Calculated properties

At the PBE level, Al₄P₂NAs (space group Pm, #6) shows an average distance between P and its 4 nearest neighbours of 2.357 angstrom and an average distance between N and its 4 nearest neighbours of 2.071 angstrom.

According to PBEsol, ordered Ga₀.₅Al₀.₅As₀.₅P₀.₅ (space group Pmc2₁, #26) has an average distance between P and its 4 nearest neighbours of 2.369 angstrom.